First-principles data

Calculations on hexagonal Cs2CdHgSb2 (space group P-6m2) with PET-MAD-S 1.6 (machine-learned potential) yield a lowest Γ-point phonon frequency excluding acoustic modes (imaginary reported as negative) of 29.27 1/cm.